cadmium sulfide (P6<sub>3</sub>mc), Se-on-S substitution (SeS) (site 2 of 4), 1 out of 24 by SevenNet-0 (machine-learned potential) → substitution energy E<sub>sub</sub> 0.04 eV
C<sub>4</sub>Ta<sub>3</sub>Ti (Pm-3m), B-on-C substitution (BC) (next to 6 Ta), 1 out of 16 by SevenNet-l3i5 (machine-learned potential) → substitution energy E<sub>sub</sub> 0.33 eV